Calculated properties

orthorhombic Pd2Ni3W (Cmmm) | r2SCAN | optical dielectric constant (real part, 633 nm): -1.4 | absorptive part ε2 of the complex permittivity for 633 nm light: 42